Relaxed structures from a DFT study of Cu on Si's site at the C core of the 90° Shockley partial in SiC (F-43m)

They can include metastable forms and reference structures, such as a clean host or a free molecule. Learned potentials proposed many of the starting structures, and made any amorphous part.

The defect in the dipole's cell (C288CuSi287, charge +1), relaxed in r2SCAN:
576
Lattice="15.0888 -15.1411 0.0158 16.9147 15.1411 -0.0209 0 0 12.3218" pbc="T T T"
C 8.448 -7.866 0.009
C 15.642 -5.364 0.006
C 20.922 -5.393 0.008
Si 22.694 -4.804 0.02
Si 6.6 -4.692 0.008
Si 17.426 -4.74 0.005
C 17.531 -2.85 0.004
C 22.743 -2.923 0.02
C 27.833 -2.904 0.013
C 6.523 -2.803 0.004
C 12.195 -2.819 0.001
Si 2.873 -2.197 0.009
Si 14.032 -2.195 0.005
C 2.614 -0.31 0.03
C 14.299 -0.311 0.01
Si 0.811 0.322 0.002
Si 16.1 0.323 0
Si 6.051 0.36 0.016
C 16.284 2.211 0.004
C 11.073 2.348 -0.005
Si 18.087 2.838 0.001
Si 23.584 2.787 0.042
Si 12.825 2.902 0.004
C 18.16 4.729 0.005
C 23.56 4.707 0.008
C 12.867 4.769 0.009
Si 19.957 5.346 0.008
Si 14.63 5.38 0.006
Si 25.366 5.355 -0.006
C 9.339 7.242 0
C 19.971 7.246 0.004
C 14.635 7.259 0.009
Si 11.1 7.858 0.024
Si 16.4 7.888 0.002
Si 21.758 7.888 0.003
C 16.36 9.776 -0.003
C 21.731 9.789 -0.006
Si 12.821 10.362 0.01
Si 18.127 10.407 -0.008
C 18.027 12.297 -0.016
Si 14.465 12.913 -0.017
Si 10.916 0.503 0.14
C 11.073 9.728 0.055
Si 24.489 -2.296 0.177
C 25.15 -0.45 0.532
Si 8.814 0.505 1.167
C 26.547 -0.475 1.283
C 9.41 -2.729 1.448
C 13.058 -12.93 1.538
Si 14.821 -12.293 1.545
C 14.742 -10.405 1.545
C 20.032 -10.371 1.531
Si 11.153 -9.775 1.544
Si 16.509 -9.774 1.546
C 11.142 -7.867 1.542
C 16.489 -7.889 1.545
C 21.775 -7.887 1.54
Si 18.257 -7.262 1.545
Si 12.937 -7.243 1.545
C 18.281 -5.384 1.546
C 7.55 -5.294 1.544
C 12.969 -5.345 1.547
Si 20.05 -4.781 1.546
Si 9.368 -4.656 1.506
Si 14.771 -4.727 1.547
C 20.121 -2.908 1.541
Si 21.885 -2.334 1.548
Si 16.692 -2.208 1.543
Si 11.338 -2.148 1.528
C 22.145 -0.516 1.489
C 16.95 -0.322 1.539
Si 18.778 0.301 1.508
Si 30.172 0.318 1.507
C 3.262 2.226 1.531
C 13.651 2.223 1.544
C 18.975 2.188 1.537
C 8.451 2.319 1.467
Si 20.812 2.78 1.532
Si 26.314 2.797 1.525
Si 4.984 2.9 1.516
Si 10.202 2.948 1.527
Si 15.428 2.851 1.545
C 15.498 4.738 1.545
C 20.862 4.69 1.547
C 26.28 4.715 1.526
C 10.22 4.797 1.541
Si 6.698 5.396 1.509
Si 11.988 5.385 1.548
Si 17.278 5.366 1.543
C 17.291 7.257 1.542
C 22.672 7.251 1.545
Si 13.746 7.877 1.55
Si 19.073 7.887 1.54
C 19.04 9.784 1.535
Si 15.46 10.397 1.537
Si 20.82 10.43 1.533
C 15.363 12.284 1.524
Si 17.106 12.93 1.522
C 16.882 14.822 1.516
Si 23.544 -7.299 1.553
Si 7.548 -7.225 1.554
C 23.535 -5.447 1.563
Si 25.275 -4.824 1.628
C 3.823 -2.815 1.553
C 14.878 -2.835 1.551
Si 26.946 -2.318 1.558
Si 5.609 -2.145 1.566
C 5.335 -0.259 1.612
C 11.758 -0.296 1.591
Si 3.481 0.341 1.562
Si 13.502 0.332 1.563
Cu 23.82 0.432 1.625
C 24.509 2.24 1.591
Si 22.666 5.327 1.558
C 11.985 7.252 1.56
C 13.707 9.756 1.551
C 25.233 -2.959 1.721
C 9.094 -0.276 2.895
Si 8.601 -2.103 3.021
C 29.265 -0.331 3.006
Si 21.389 0.212 2.997
Si 27.399 0.283 2.957
C 27.254 2.174 3.046
Si 7.58 2.945 3.015
C 7.581 4.8 3.044
C 15.717 -12.927 3.085
Si 17.467 -12.289 3.09
C 12.057 -10.416 3.083
C 17.396 -10.406 3.086
Si 13.841 -9.779 3.084
Si 19.15 -9.768 3.081
C 8.446 -7.878 3.091
C 13.825 -7.885 3.084
C 19.128 -7.896 3.084
Si 15.608 -7.258 3.085
Si 20.891 -7.288 3.083
Si 10.241 -7.223 3.079
C 15.642 -5.368 3.086
C 20.893 -5.43 3.09
C 10.257 -5.297 3.069
Si 22.657 -4.868 3.097
Si 12.081 -4.7 3.086
Si 17.424 -4.745 3.085
Si 6.652 -4.636 3.091
C 22.645 -3.04 3.096
C 17.526 -2.856 3.085
C 27.832 -2.891 3.101
C 12.164 -2.802 3.097
C 6.645 -2.669 3.09
Si 2.865 -2.2 3.086
Si 14.022 -2.189 3.093
Si 19.312 -2.249 3.078
C 19.581 -0.359 3.078
C 2.622 -0.309 3.085
C 14.3 -0.306 3.115
Si 0.823 0.322 3.067
Si 10.866 0.349 3.093
Si 16.108 0.323 3.091
C 21.7 2.101 3.102
C 11.017 2.24 3.062
C 16.291 2.211 3.082
C 5.824 2.349 3.067
Si 23.589 2.731 3.145
Si 18.093 2.837 3.076
Si 29.047 2.827 3.051
Si 12.791 2.858 3.079
C 12.847 4.74 3.086
C 18.165 4.73 3.08
C 23.562 4.672 3.115
Si 19.963 5.349 3.081
Si 25.366 5.339 3.073
Si 9.343 5.398 3.076
Si 14.619 5.365 3.084
C 14.627 7.248 3.087
C 9.336 7.254 3.086
C 19.981 7.256 3.078
Si 11.101 7.855 3.104
Si 16.396 7.882 3.081
Si 21.774 7.903 3.08
C 11.078 9.718 3.131
C 16.357 9.77 3.076
C 21.762 9.827 3.072
Si 12.82 10.365 3.095
Si 18.123 10.404 3.072
C 18.022 12.294 3.062
Si 14.458 12.921 3.054
Si 6.014 0.498 3.214
Si 24.303 -2.333 3.255
C 23.691 -0.65 4.157
Si 8.108 0.51 4.252
C 22.312 -0.545 4.546
C 26.704 -0.374 4.536
C 13.042 -12.936 4.616
Si 14.814 -12.3 4.624
C 14.737 -10.41 4.626
C 20.03 -10.368 4.631
Si 11.155 -9.778 4.623
Si 16.506 -9.778 4.626
C 11.14 -7.872 4.619
C 16.486 -7.891 4.626
C 21.776 -7.886 4.624
Si 18.255 -7.265 4.625
Si 23.543 -7.291 4.642
Si 7.546 -7.23 4.631
Si 12.936 -7.247 4.623
C 12.97 -5.351 4.622
C 18.277 -5.386 4.628
C 7.549 -5.3 4.63
Si 20.046 -4.793 4.63
Si 9.364 -4.661 4.621
Si 14.772 -4.731 4.625
C 20.106 -2.914 4.633
C 3.805 -2.834 4.62
C 14.882 -2.841 4.627
C 9.402 -2.733 4.619
Si 21.863 -2.409 4.626
Si 26.945 -2.264 4.63
Si 16.692 -2.208 4.626
Si 5.574 -2.147 4.626
C 16.946 -0.323 4.624
Si 3.419 0.333 4.644
Si 13.438 0.342 4.65
Si 18.747 0.309 4.613
Si 30.155 0.313 4.564
C 3.255 2.226 4.62
C 13.639 2.224 4.623
C 18.961 2.195 4.617
C 8.44 2.319 4.551
Si 15.426 2.848 4.62
Si 20.788 2.802 4.619
Si 26.353 2.81 4.618
Si 4.981 2.905 4.62
Si 10.196 2.902 4.6
C 15.495 4.736 4.623
C 20.85 4.703 4.621
C 26.281 4.71 4.612
C 10.216 4.769 4.611
Si 22.655 5.333 4.637
Si 6.699 5.394 4.596
Si 11.983 5.374 4.628
Si 17.277 5.363 4.62
C 11.983 7.244 4.639
C 17.29 7.253 4.62
C 22.668 7.252 4.623
Si 13.745 7.87 4.628
Si 19.071 7.882 4.617
C 13.71 9.747 4.627
C 19.036 9.776 4.611
Si 15.459 10.396 4.614
Si 20.814 10.42 4.61
C 15.362 12.287 4.598
Si 17.107 12.93 4.598
C 16.886 14.823 4.579
C 23.534 -5.433 4.651
Si 25.281 -4.818 4.684
C 25.248 -2.943 4.741
Si 11.294 -2.152 4.652
C 5.163 -0.285 4.681
C 11.577 -0.267 4.696
C 24.561 2.123 4.723
Si 25.007 0.285 5.055
C 7.826 -0.284 5.963
C 10.271 -5.326 6.149
Si 8.318 -2.137 6.093
C 19.616 -0.344 6.127
C 29.359 -0.339 6.117
Si 21.458 0.268 6.12
Si 27.575 0.264 6.078
C 21.686 2.153 6.149
C 5.876 2.254 6.144
Si 29.05 2.833 6.146
Si 7.59 2.931 6.103
C 7.58 4.787 6.13
C 18.027 12.296 6.142
Si 14.467 12.907 6.139
C 15.711 -12.928 6.166
Si 17.461 -12.288 6.17
C 12.056 -10.414 6.165
C 17.396 -10.401 6.167
Si 13.84 -9.777 6.167
Si 19.149 -9.749 6.163
C 8.444 -7.881 6.172
C 13.823 -7.883 6.166
C 19.135 -7.875 6.165
Si 15.607 -7.256 6.167
Si 20.903 -7.266 6.166
Si 10.242 -7.238 6.161
C 15.641 -5.365 6.168
C 20.92 -5.391 6.173
Si 22.691 -4.803 6.196
Si 6.6 -4.694 6.168
Si 12.089 -4.714 6.162
Si 17.425 -4.74 6.169
C 22.738 -2.912 6.202
C 27.834 -2.911 6.164
C 6.523 -2.804 6.165
C 12.193 -2.822 6.162
C 17.529 -2.849 6.169
Si 2.873 -2.197 6.169
Si 14.03 -2.196 6.166
Si 19.319 -2.23 6.171
C 2.614 -0.311 6.19
C 14.296 -0.313 6.166
Si 0.811 0.321 6.16
Si 16.094 0.322 6.156
Si 6.05 0.359 6.177
C 16.284 2.21 6.161
C 27.268 2.157 6.154
C 11.074 2.348 6.155
Si 18.085 2.84 6.158
Si 23.537 2.756 6.221
Si 12.826 2.902 6.163
C 18.158 4.729 6.162
C 23.552 4.676 6.179
C 12.868 4.769 6.168
Si 19.955 5.348 6.162
Si 25.355 5.333 6.158
Si 9.345 5.385 6.15
Si 14.63 5.38 6.165
C 9.338 7.241 6.161
C 19.969 7.247 6.159
C 14.635 7.258 6.167
Si 11.099 7.857 6.18
Si 16.4 7.887 6.16
Si 21.757 7.886 6.161
C 11.071 9.729 6.207
C 16.36 9.775 6.155
C 21.73 9.787 6.152
Si 12.822 10.359 6.165
Si 18.126 10.407 6.151
Si 10.916 0.502 6.299
Si 24.511 -2.316 6.351
C 25.084 -0.487 6.826
Si 8.815 0.505 7.328
C 26.604 -0.492 7.483
C 9.409 -2.73 7.609
C 8.451 2.318 7.628
C 13.056 -12.934 7.698
Si 14.82 -12.295 7.705
C 14.741 -10.406 7.706
C 20.033 -10.371 7.692
Si 11.136 -9.799 7.707
Si 16.509 -9.773 7.707
C 11.131 -7.884 7.704
C 16.491 -7.887 7.706
C 21.776 -7.887 7.702
Si 12.931 -7.251 7.707
Si 18.26 -7.256 7.707
Si 23.545 -7.3 7.715
Si 7.546 -7.227 7.714
C 23.541 -5.45 7.727
C 12.965 -5.351 7.708
C 18.288 -5.374 7.708
C 7.549 -5.295 7.704
Si 20.06 -4.763 7.713
Si 9.367 -4.658 7.667
Si 14.768 -4.73 7.709
C 20.141 -2.876 7.711
C 3.822 -2.815 7.713
C 14.874 -2.836 7.712
Si 21.91 -2.283 7.731
Si 26.967 -2.331 7.721
Si 16.687 -2.206 7.708
Si 5.608 -2.145 7.727
Si 11.336 -2.149 7.688
C 22.169 -0.391 7.677
C 16.93 -0.319 7.697
Si 3.48 0.341 7.722
Si 13.501 0.331 7.722
Si 18.746 0.31 7.679
Si 30.178 0.314 7.666
C 3.263 2.226 7.692
C 13.651 2.223 7.704
C 18.962 2.197 7.697
Si 26.274 2.737 7.704
Si 20.792 2.809 7.707
Si 4.985 2.9 7.676
Si 10.202 2.947 7.687
Si 15.429 2.851 7.705
C 15.498 4.738 7.706
C 20.85 4.708 7.704
C 26.247 4.671 7.692
C 10.221 4.796 7.701
Si 22.656 5.333 7.72
Si 6.698 5.396 7.67
Si 11.989 5.385 7.707
Si 17.278 5.367 7.703
C 11.985 7.252 7.718
C 17.291 7.258 7.702
C 22.669 7.253 7.703
Si 13.746 7.875 7.709
Si 19.072 7.887 7.699
C 13.708 9.754 7.709
C 19.039 9.784 7.694
Si 15.46 10.395 7.696
Si 20.82 10.43 7.692
C 15.365 12.282 7.682
Si 17.107 12.929 7.681
C 16.886 14.82 7.674
Si 25.287 -4.837 7.792
C 5.335 -0.259 7.773
C 11.758 -0.297 7.751
C 24.383 2.114 7.808
C 25.259 -2.99 7.886
Si 23.911 0.245 8.054
C 9.094 -0.276 9.056
Si 27.421 0.275 9.112
C 15.718 -12.927 9.244
C 12.056 -10.417 9.243
C 17.398 -10.404 9.246
Si 13.84 -9.779 9.245
Si 19.152 -9.765 9.242
C 13.825 -7.885 9.245
C 19.132 -7.892 9.245
Si 15.609 -7.256 9.246
Si 20.895 -7.281 9.244
Si 10.239 -7.224 9.241
C 15.643 -5.366 9.247
C 20.902 -5.422 9.25
C 10.257 -5.298 9.229
Si 12.08 -4.7 9.247
Si 17.427 -4.739 9.248
C 17.529 -2.85 9.246
Si 2.865 -2.2 9.247
Si 19.316 -2.229 9.247
Si 8.601 -2.102 9.181
C 2.622 -0.309 9.246
C 19.544 -0.339 9.229
C 29.284 -0.334 9.167
Si 0.823 0.322 9.228
Si 21.336 0.267 9.204
C 11.018 2.239 9.223
C 16.289 2.212 9.245
C 27.255 2.171 9.21
C 5.825 2.349 9.228
Si 18.09 2.84 9.243
Si 29.043 2.827 9.212
Si 7.58 2.944 9.176
Si 12.792 2.858 9.24
C 12.847 4.74 9.247
C 18.163 4.733 9.243
C 7.582 4.799 9.204
Si 25.357 5.34 9.239
Si 9.344 5.396 9.237
Si 14.62 5.365 9.246
Si 19.96 5.356 9.247
C 14.627 7.248 9.248
C 9.339 7.25 9.246
C 19.979 7.262 9.24
Si 16.396 7.882 9.243
Si 21.772 7.909 9.24
C 16.356 9.771 9.238
C 21.761 9.83 9.232
Si 18.123 10.404 9.233
C 18.022 12.294 9.223
Si 14.465 12.918 9.216
Si 17.468 -12.288 9.25
C 8.444 -7.877 9.251
Si 22.666 -4.852 9.259
Si 6.652 -4.634 9.25
C 22.674 -3.023 9.258
C 27.845 -2.901 9.267
C 12.163 -2.802 9.258
C 6.645 -2.668 9.25
Si 14.02 -2.189 9.255
C 14.295 -0.305 9.277
Si 10.867 0.349 9.254
Si 16.1 0.324 9.255
C 21.665 2.154 9.263
Si 23.536 2.777 9.332
C 23.549 4.693 9.279
Si 11.105 7.85 9.267
C 11.086 9.707 9.296
Si 12.825 10.359 9.258
Si 24.35 -2.342 9.436
Si 6.014 0.498 9.375
C 23.837 -0.507 9.903
Si 8.108 0.51 10.413
C 22.306 -0.512 10.58
C 26.743 -0.368 10.69
Si 30.156 0.314 10.729
C 8.441 2.319 10.711
C 16.887 14.824 10.743
C 13.047 -12.934 10.773
Si 14.817 -12.298 10.783
C 14.74 -10.408 10.785
C 20.031 -10.367 10.791
Si 11.16 -9.768 10.783
Si 16.508 -9.775 10.786
C 11.144 -7.864 10.779
C 16.489 -7.889 10.786
C 21.778 -7.885 10.783
Si 18.258 -7.26 10.785
Si 23.547 -7.29 10.8
Si 7.546 -7.222 10.791
Si 12.939 -7.243 10.784
C 18.284 -5.38 10.787
C 23.544 -5.434 10.807
C 7.549 -5.295 10.789
C 12.972 -5.348 10.782
Si 20.055 -4.776 10.787
Si 9.365 -4.658 10.781
Si 14.773 -4.728 10.786
C 20.128 -2.901 10.786
C 3.805 -2.833 10.782
C 14.882 -2.839 10.787
C 9.402 -2.731 10.78
Si 21.896 -2.341 10.776
Si 26.957 -2.264 10.792
Si 11.294 -2.15 10.813
Si 16.692 -2.206 10.786
Si 5.574 -2.146 10.787
C 5.163 -0.284 10.842
C 16.94 -0.32 10.789
Si 3.418 0.333 10.805
Si 13.438 0.343 10.814
Si 18.741 0.311 10.775
C 3.256 2.226 10.78
C 13.639 2.225 10.786
C 18.958 2.2 10.787
Si 15.426 2.848 10.784
Si 20.788 2.811 10.794
Si 26.357 2.832 10.778
Si 4.981 2.906 10.78
Si 10.196 2.901 10.761
C 15.495 4.736 10.786
C 20.848 4.714 10.791
C 26.29 4.728 10.771
C 10.217 4.768 10.772
Si 6.7 5.395 10.755
Si 11.983 5.374 10.791
Si 17.277 5.364 10.784
Si 22.651 5.354 10.8
C 11.984 7.242 10.804
C 17.29 7.254 10.783
C 22.665 7.267 10.784
Si 13.746 7.87 10.792
Si 19.071 7.883 10.782
C 13.711 9.747 10.793
C 19.036 9.777 10.774
Si 15.46 10.397 10.778
Si 20.814 10.421 10.772
C 15.364 12.289 10.764
Si 17.108 12.931 10.762
Si 25.294 -4.819 10.851
C 25.271 -2.958 10.912
C 11.578 -0.266 10.858
C 24.575 2.171 10.865
Si 25.005 0.31 11.065
C 7.826 -0.284 12.123
Si 21.53 0.224 12.228
Si 27.569 0.297 12.225
C 15.712 -12.927 12.327
Si 17.462 -12.287 12.331
C 12.066 -10.402 12.324
C 17.397 -10.4 12.328
Si 13.846 -9.771 12.326
Si 19.149 -9.749 12.323
C 13.827 -7.878 12.326
C 19.136 -7.876 12.325
Si 15.61 -7.254 12.327
Si 20.904 -7.265 12.323
Si 10.248 -7.228 12.321
C 10.274 -5.319 12.309
Si 12.091 -4.709 12.323
Si 19.325 -2.234 12.318
Si 8.319 -2.136 12.254
C 19.635 -0.35 12.272
C 29.352 -0.333 12.286
C 21.72 2.136 12.31
C 27.288 2.185 12.306
C 5.876 2.254 12.305
Si 29.062 2.846 12.302
Si 7.59 2.932 12.264
C 7.58 4.788 12.29
Si 9.345 5.386 12.311
